Q: What does HSE06 on r2SCAN+rVV10 geometries give for a free-standing (100) slab of polar orthorhombic (Pca21) HfO2 with 6 cation layers (c as the polar axis, 2 surface oxygen exchanged one-for-one for NH on each side per 25 Å² cell) (remark: not checked against measurements; sensitive to the arrangement of H; the k-mesh can miss a band edge)?
A: The ionisation energy (mean of both faces) is 5.95 eV, the electron affinity (mean of both faces) is 1.60 eV and the calculated band gap (counting any surface states) is 4.3 eV.

Task: estimate the one-shot HSE06 on r2SCAN+rVV10 orbitals and geometries result for a free-standing α-Al2O3(0001) slab (corundum, R-3c) with 8 cation layers (indexing cell: 4.8 × 4.8 × 13.0 Å, adsorbates: none) (remark: this method missed its lab check; the k-mesh can miss a band edge).
Answer: ionisation energy (from the bulk band edge, mean of both faces) 7.58 eV